DFT results

Compound	System	Functional	Remark	Result
amorphous mixed oxide of indium, gallium and zinc in the atomic proportions 3:1:1	In atom (bonded to 5 O at 2.12 to 2.26 Å), pristine structure from quench run 3	HSE06 on r²SCAN geometries	such values missed their lab check, which had only other elements; a learned potential made the glass	¹¹⁵In nuclear quadrupole coupling constant (C_Q) 173 MHz
amorphous mixed oxide of indium, gallium and zinc in the atomic proportions 2:1:3	In atom (bonded to 6 O; 3.00 Å from the defect) at interstitial H (charge +1; as a hydroxyl; nearest metals Zn at 2.5 Å, Zn at 2.5 Å, In at 2.7 Å, Zn at 2.7 Å and In at 3.0 Å)	r2SCAN	such values missed their lab check, which had only other elements; a learned potential made the glass	¹¹⁵In nuclear quadrupole coupling constant (C_Q) 241 MHz; asymmetry parameter of the nuclear quadrupole interaction 0.86
amorphous mixed oxide of indium, gallium and zinc in the atomic proportions 10:1:1	In atom (bonded to 5 O; 3.81 Å from the defect) at an O vacancy holding two H (charge 0; as two H on metals; the missing O was bonded to 3 In and 1 Zn; nearest metals In at 2.1 Å, In at 2.2 Å, Zn at 2.3 Å, In at 3.1 Å and In at 3.2 Å)	r2SCAN	such values missed their lab check, which had only other elements; a learned potential made the glass	¹¹⁵In nuclear quadrupole coupling constant (C_Q) -136 MHz; asymmetry parameter of the nuclear quadrupole interaction 0.59
amorphous In-Ga-Zn oxide (In:Ga:Zn = 2:1:1)	In atom (bonded to 6 O at 2.13 to 2.32 Å), defect-free, quenched sample 6	LAK on r²SCAN geometries	such values missed their lab check, which had only other elements; a learned potential made the glass	¹¹⁵In nuclear quadrupole coupling constant (C_Q) 146 MHz
underdense amorphous InGaZnO4 of density 4.75 g/cm³	In atom (with a share of the trapped electrons; neighbours O at 2.13, 2.13 and 2.22 Å; nearest metal Zn at 2.64 Å; 1.95 Å from the defect) at an O vacancy holding one H (charge -1; as H on metal; the missing O was bonded to 1 In, 1 Ga and 1 Zn; nearest metals In at 2.0 Å, Zn at 2.0 Å, Ga at 2.0 Å, Ga at 3.0 Å and Zn at 3.7 Å)	r2SCAN	such values missed their lab check, which had only other elements; a learned potential made the glass; it may ionize in a larger cell; metals trap two of the electrons, and in HSE06 such forms are almost never as stable as charge +1	¹¹⁵In nuclear quadrupole coupling constant (C_Q) -289 MHz; asymmetry parameter of the nuclear quadrupole interaction 0.42
amorphous oxide of In and Zn in the atomic ratio 1:1	In atom (bonded to 6 O; 3.82 Å from the defect) at an O vacancy holding two H (charge 0; as two H on metals; the missing O was bonded to 4 In; nearest metals In at 2.1 Å, In at 2.2 Å, In at 2.2 Å, In at 2.3 Å and Zn at 3.5 Å)	LAK on r²SCAN geometries	such values missed their lab check, which had only other elements; a learned potential made the glass	¹¹⁵In nuclear quadrupole coupling constant (C_Q) 132 MHz
amorphous In-Ga-Zn oxide (In:Ga:Zn = 4:1:1)	In atom (bonded to 6 O at 2.16 to 2.32 Å), defect-free, quenched sample 4	r²SCAN with semicore states	such values missed their lab check, which had only other elements; a learned potential made the glass	¹¹⁵In nuclear quadrupole coupling constant (C_Q) -183 MHz
amorphous oxide of In and Zn in the atomic ratio 1:3	In atom (bonded to 5 O; 3.70 Å from the defect) at an O vacancy holding one H (charge -1; as H on metal; the missing O was bonded to 1 In and 3 Zn; nearest metals Zn at 1.5 Å, Zn at 2.0 Å, Zn at 2.1 Å, In at 2.1 Å and In at 3.5 Å)	r2SCAN	such values missed their lab check, which had only other elements; a learned potential made the glass; it may ionize in a larger cell; metals trap two of the electrons, and in HSE06 such forms are almost never as stable as charge +1	¹¹⁵In nuclear quadrupole coupling constant (C_Q) -162 MHz; asymmetry parameter of the nuclear quadrupole interaction 0.88
amorphous mixed oxide of indium, gallium and zinc in the atomic proportions 5:1:3	In atom (bonded to 6 O; 3.58 Å from the defect) at an O vacancy (charge 0; the missing O was bonded to 2 In, 1 Ga and 1 Zn; nearest metals Ga at 1.8 Å, In at 2.1 Å, In at 2.1 Å, Zn at 2.5 Å and Ga at 3.5 Å)	r2SCAN	such values missed their lab check, which had only other elements; a learned potential made the glass; the sign means little, as η is near 1	¹¹⁵In nuclear quadrupole coupling constant (C_Q) -73 MHz; asymmetry parameter of the nuclear quadrupole interaction 0.91
amorphous In2O3	In atom (neighbours O at 2.04, 2.06, 2.12, 2.19 and 2.43 Å; nearest metal In at 3.13 Å; 2.64 Å from the defect) at an O vacancy (charge +2; the missing O was bonded to 4 In; nearest metals In at 2.5 Å, In at 2.6 Å, In at 2.6 Å, In at 2.8 Å and In at 3.3 Å)	LAK on r²SCAN geometries	such values missed their lab check, which had only other elements; a learned potential made the glass	¹¹⁵In nuclear quadrupole coupling constant (C_Q) -316 MHz; asymmetry parameter of the nuclear quadrupole interaction 0.75
amorphous In-Ga-Zn oxide (In:Ga:Zn = 4:2:3)	In atom (bonded to 5 O; 3.78 Å from the defect) at interstitial H (charge +1; as a hydroxyl; nearest metals Zn at 2.5 Å, In at 2.6 Å, Ga at 2.6 Å, In at 3.3 Å and Ga at 3.4 Å)	LAK on r²SCAN geometries	such values missed their lab check, which had only other elements; a learned potential made the glass; includes a lasting rearrangement of the glass	¹¹⁵In nuclear quadrupole coupling constant (C_Q) 208 MHz
amorphous oxide of In and Ga in the atomic ratio 2:1	In atom (bonded to 6 O; 3.20 Å from the defect) at interstitial H (charge -1; as a hydroxyl; nearest metals Ga at 2.4 Å, In at 2.7 Å, In at 2.8 Å, In at 2.8 Å and In at 3.2 Å)	r2SCAN	such values missed their lab check, which had only other elements; a learned potential made the glass; it may ionize in a larger cell; metals trap two of the electrons, and in HSE06 such forms are almost never as stable as charge +1	¹¹⁵In nuclear quadrupole coupling constant (C_Q) -189 MHz; asymmetry parameter of the nuclear quadrupole interaction 0.79
amorphous oxide of In and Ga in the atomic ratio 1:5	In atom (with a share of the trapped electrons; neighbours O at 2.11, 2.17, 2.28, 2.28 and 2.46 Å; nearest metal Ga at 2.81 Å; 2.15 Å from the defect) at an O vacancy (charge 0; the missing O was bonded to 1 In and 3 Ga; nearest metals Ga at 1.3 Å, In at 2.2 Å, Ga at 2.4 Å, Ga at 3.0 Å and In at 3.5 Å)	r2SCAN	such values missed their lab check, which had only other elements; a learned potential made the glass	¹¹⁵In nuclear quadrupole coupling constant (C_Q) 251 MHz; asymmetry parameter of the nuclear quadrupole interaction 0.47
amorphous mixed oxide of indium, gallium and zinc in the atomic proportions 2:1:2	In atom (bonded to 6 O; 3.86 Å from the defect) at interstitial H (charge -1; as H on metal; nearest metals Zn at 1.8 Å, In at 1.8 Å, Zn at 3.0 Å, Ga at 3.0 Å and In at 3.0 Å)	LAK on r²SCAN geometries	such values missed their lab check, which had only other elements; a learned potential made the glass; usually not the lowest form at this charge; includes a lasting rearrangement of the glass	¹¹⁵In nuclear quadrupole coupling constant (C_Q) 183 MHz
amorphous In-Ga-Zn oxide (In:Ga:Zn = 3:1:2)	In atom (bonded to 6 O; 3.45 Å from the defect) at an O vacancy (charge +2; the missing O was bonded to 1 In, 1 Ga and 2 Zn; nearest metals Zn at 2.3 Å, In at 2.7 Å, Zn at 2.7 Å, Ga at 2.9 Å and Ga at 3.3 Å)	HSE06 on r²SCAN geometries	such values missed their lab check, which had only other elements; a learned potential made the glass	¹¹⁵In nuclear quadrupole coupling constant (C_Q) -231 MHz
amorphous oxide of In and Ga in the atomic ratio 3:1	In atom (bonded to 5 O; 3.31 Å from the defect) at an O vacancy holding two H (charge 0; as two H on metals; the missing O was bonded to 2 In and 2 Ga; nearest metals Ga at 2.1 Å, In at 2.1 Å, Ga at 2.2 Å, In at 2.5 Å and Ga at 3.3 Å)	r2SCAN	such values missed their lab check, which had only other elements; a learned potential made the glass	¹¹⁵In nuclear quadrupole coupling constant (C_Q) -230 MHz; asymmetry parameter of the nuclear quadrupole interaction 0.88
amorphous In-Ga-Zn oxide (In:Ga:Zn = 1:2:1)	In atom (bonded to 6 O; 2.62 Å from the defect) at interstitial H (charge -1; as a hydroxyl; nearest metals In at 2.6 Å, Ga at 2.6 Å, In at 2.6 Å, Ga at 2.9 Å and Ga at 3.3 Å)	HSE06 on r²SCAN geometries	such values missed their lab check, which had only other elements; a learned potential made the glass; metals trap two of the electrons, and in HSE06 such forms are almost never as stable as charge +1; includes a lasting rearrangement of the glass; the sign means little, as η is near 1	¹¹⁵In nuclear quadrupole coupling constant (C_Q) -65 MHz
amorphous mixed oxide of indium, gallium and zinc in the atomic proportions 1:4:1	In atom (bonded to 5 O at 2.08 to 2.20 Å), pristine structure from quench run 2	LAK on r²SCAN geometries	such values missed their lab check, which had only other elements; a learned potential made the glass	¹¹⁵In nuclear quadrupole coupling constant (C_Q) 88 MHz
amorphous mixed oxide of indium, gallium and zinc in the atomic proportions 1:1:4	In atom (bonded to 6 O at 2.15 to 2.32 Å), pristine structure from quench run 1	r²SCAN with semicore states	such values missed their lab check, which had only other elements; a learned potential made the glass	¹¹⁵In nuclear quadrupole coupling constant (C_Q) 166 MHz
amorphous oxide of In and Ga in the atomic ratio 1:1	In atom (bonded to 5 O; 3.50 Å from the defect) at an O vacancy holding two H (charge +2; as one H on metal and a hydroxyl; the missing O was bonded to 1 In and 2 Ga; nearest metals Ga at 1.8 Å, Ga at 1.9 Å, In at 2.4 Å, Ga at 3.4 Å and In at 3.8 Å)	LAK on r²SCAN geometries	such values missed their lab check, which had only other elements; a learned potential made the glass	¹¹⁵In nuclear quadrupole coupling constant (C_Q) -150 MHz
amorphous mixed oxide of indium, gallium and zinc in the atomic proportions 5:1:6	In atom (with a share of the trapped electrons; neighbours O at 2.12, 2.12 and 2.20 Å; nearest metal In at 2.79 Å; 2.3 Å from the defect) at an O vacancy holding one H (charge -1; as H on metal; the missing O was bonded to 2 In and 2 Zn; nearest metals Zn at 2.0 Å, Zn at 2.1 Å, In at 2.1 Å, In at 2.3 Å and In at 3.7 Å)	HSE06 on r²SCAN geometries	such values missed their lab check, which had only other elements; a learned potential made the glass; metals trap two of the electrons, and in HSE06 such forms are almost never as stable as charge +1; includes a lasting rearrangement of the glass	¹¹⁵In nuclear quadrupole coupling constant (C_Q) -388 MHz; asymmetry parameter of the nuclear quadrupole interaction 0.45
amorphous In-Ga-Zn oxide (In:Ga:Zn = 2:3:1)	In atom (with a share of the trapped electrons; neighbours O at 2.15, 2.17, 2.18, 2.22 and 2.31 Å; nearest metal Ga at 2.84 Å; 2.53 Å from the defect) at an O vacancy holding one H (charge -1; as H on metal; the missing O was bonded to 1 In and 2 Ga; nearest metals Ga at 1.6 Å, Ga at 2.2 Å, In at 2.5 Å, Ga at 2.7 Å and Ga at 3.5 Å)	HSE06 on r²SCAN geometries	such values missed their lab check, which had only other elements; a learned potential made the glass; it may ionize in a larger cell; metals trap two of the electrons, and in HSE06 such forms are almost never as stable as charge +1	¹¹⁵In nuclear quadrupole coupling constant (C_Q) 182 MHz; asymmetry parameter of the nuclear quadrupole interaction 0.76
amorphous In-Ga-Zn oxide (In:Ga:Zn = 1:1:2)	In atom (bonded to 5 O at 2.08 to 2.21 Å), defect-free, quenched sample 2	r2SCAN	such values missed their lab check, which had only other elements; a learned potential made the glass	¹¹⁵In nuclear quadrupole coupling constant (C_Q) -108 MHz; asymmetry parameter of the nuclear quadrupole interaction 0.87
amorphous In-Ga oxide (In:Ga = 1:2)	In atom (bonded to 6 O at 2.05 to 2.41 Å), defect-free, quenched sample 1	r²SCAN with semicore states	such values missed their lab check, which had only other elements; a learned potential made the glass	¹¹⁵In nuclear quadrupole coupling constant (C_Q) -347 MHz
amorphous oxide of In and Zn in the atomic ratio 2:1	In atom (bonded to 6 O; 3.46 Å from the defect) at interstitial H (charge -1; as a hydroxyl; nearest metals Zn at 2.6 Å, In at 2.7 Å, In at 2.8 Å, Zn at 2.9 Å and In at 3.1 Å)	HSE06 on r²SCAN geometries	such values missed their lab check, which had only other elements; a learned potential made the glass; it may ionize in a larger cell; metals trap two of the electrons, and in HSE06 such forms are almost never as stable as charge +1	¹¹⁵In nuclear quadrupole coupling constant (C_Q) 243 MHz